Relaxed structures from a DFT study of the reaction Pt(CH3)3(Cp)* → Pt(CH3)2(Cp)* + CH3* on Si-terminated PtSi(011) (axes b < a < c) precovered with 5.7 I per nm²

They can include metastable forms and reference structures, such as a clean host or a free molecule. Learned potentials proposed many of the starting structures, and made any amorphous part.

A slab (I9Pt48Si48), relaxed in rev-vdW-DF2 with the first 48 atoms held:
105
Lattice="13.2958 0 0 -5.9615 11.8844 0 0 0 30" pbc="T T F"
Si 6.135 1.099 6
Si 12.101 1.52 6
Si 1.321 4.07 6
Si 7.286 4.491 6
Si -3.494 7.041 6
Si 2.472 7.462 6
Si 4.988 10.012 6
Si -2.342 10.433 6
Pt 3.877 0.831 6.859
Pt 8.06 2.352 6.859
Pt -0.938 3.802 6.859
Pt 3.245 5.323 6.859
Pt 7.544 6.773 6.859
Pt -1.569 8.294 6.859
Pt 2.729 9.744 6.859
Pt 6.912 11.265 6.859
Pt 10.164 0.376 7.21
Pt 1.167 1.826 7.21
Pt 5.35 3.347 7.21
Pt 9.648 4.797 7.21
Pt 0.535 6.318 7.21
Pt 4.834 7.768 7.21
Pt -4.279 9.289 7.21
Pt 0.019 10.739 7.21
Si 7.906 0.108 8.069
Si 10.422 2.658 8.069
Si 3.091 3.079 8.069
Si 5.607 5.629 8.069
Si -1.723 6.051 8.069
Si 0.793 8.601 8.069
Si 6.758 9.022 8.069
Si -4.021 11.572 8.069
Si 4.608 0.151 9.099
Si 7.124 2.701 9.099
Si -0.206 3.122 9.099
Si 2.31 5.672 9.099
Si 8.275 6.093 9.099
Si -2.505 8.643 9.099
Si 3.461 9.065 9.099
Si 5.977 11.615 9.099
Pt 0.567 0.984 9.958
Pt 4.866 2.433 9.958
Pt 9.049 3.955 9.958
Pt 0.051 5.405 9.958
Pt 4.234 6.926 9.958
Pt 8.533 8.376 9.958
Pt -0.58 9.897 9.958
Pt 3.719 11.347 9.958
Pt 6.942 0.472 10.272
Pt 11.179 1.956 10.257
Pt 2.147 3.456 10.288
Pt 6.35 4.936 10.286
Pt -2.693 6.415 10.273
Pt 1.537 7.9 10.267
Pt 5.801 9.375 10.316
Pt -3.267 10.87 10.266
Si 2.86 1.296 11.082
Si 8.937 1.646 11.08
Si -1.956 4.268 11.079
Si 6.511 7.229 11.126
Si -0.703 7.592 11.091
Si 1.703 10.212 11.081
Si 7.794 10.555 11.103
Si 4.13 4.624 11.171
Si 8.041 4.189 12.245
Si 3.206 7.168 12.22
Si -0.448 1.225 12.264
Si 5.522 1.616 12.274
Si 0.726 4.623 12.283
Si 9.207 7.586 12.282
Si -1.612 10.146 12.291
Si 4.378 10.532 12.282
Pt 10.514 0.967 13.04
Pt 5.678 3.872 13.019
Pt 1.536 2.431 13.056
Pt 10.033 5.361 13.063
Pt 0.867 6.925 13.061
Pt -3.952 9.898 13.066
Pt 0.39 11.321 13.062
Pt 3.555 0.45 13.184
Pt 7.846 1.898 13.173
Pt -1.229 3.403 13.167
Pt 7.296 6.421 13.19
Pt -1.802 7.849 13.186
Pt 5.157 8.324 13.172
Pt 2.416 9.355 13.177
Pt 6.67 10.822 13.182
Pt 3.015 4.941 13.287
Si 1.264 0.203 14.109
Si 3.771 2.765 14.132
Si 9.792 3.127 14.097
Si -1.001 5.694 14.115
Si 0.127 9.105 14.119
Si 2.667 11.64 14.115
Si 7.451 8.69 14.156
Si 4.382 6.505 14.553
I 6.419 5.244 15.611
I 0.419 0.675 16.389
I 4.282 2.095 16.471
I 9.355 3.339 16.535
I -0.395 5.213 16.457
I 8.123 8.554 16.543
I -0.587 9.434 16.463
I 3.254 11.231 16.474
I 3.244 7.188 16.658
